We ran PBEsol on MnTe in Fm-3m (remark: not the ground state) and found that its net magnetization is 2.11 μ_B/atom.
We ran AM05 on Au3PS3 in R3c (remark: doubtful: it includes the strain energy of another functional's geometry) and found that its enthalpy of formation is 0.00 eV/atom.
When Hg5STe4 in Cm (on the lattice of Cd5STe4) is calculated with PBEsol0, the calculated VBM–CBM gap is 0.55 eV.
We ran LDA on Ba2ZrTiO6 in Fm-3m (under uniaxial strain of +3% in the [001] direction) and found that its calculated lowest direct bandgap is 2.253 eV.